When a pair made of a Ca atom occupying a Ga lattice site and a Cd atom occupying a Ga lattice site in wurtzite gallium nitride (P6_3mc) (charge +1, spin 3/2, about C1 symmetry, nucleus: Ga with 4 N at 1.92 to 1.96 Å, 1.96 Å from the atom with the most spin, the higher in isotropic coupling's size of 2 such) is calculated with HSE06 (remark: a state with opposed spins is lower; the ground state is unsure), the quadrupole coupling eQVzz/h of ⁶⁹Ga is 21.9 MHz, the field-gradient asymmetry η is 0.39, the net spin on the atom (in its Voronoi cell) is -0.008 electrons, the net s spin on the atom (in its PAW sphere) is -0.006 electrons, the net p spin on the atom (in its PAW sphere) is -0.011 electrons and the net d spin on the atom (in its PAW sphere) is 0.008 electrons.